Simulation summary

When Pt3Pb3Bi4 (P4/m) is calculated with r²SCAN, the formation energy is -0.17 eV/atom. We ran HSE06+D3 on KW2O4F5 (P2/c) and found that its formation energy is -2.51 eV/atom.